DFT results

stannite Cu2ZnGeS4 (space group I-42m), +2.4% uniaxial strain along [001] / DFT-r2SCAN / calculated direct gap E_g,dir 0.761 eV [expt.: unstrained Cu2ZnGeS4 (stannite, I-42m): band gap = 2.25 eV (300 K, direct)]